DFT results

Al4AsPSb2 in Fmm2 by DFT-r2SCAN (remark: doubtful: it includes the strain energy of another functional's geometry) → energy measured from that of the Pm ordering with an unlike-pair fraction of 46% -1.065 meV per atom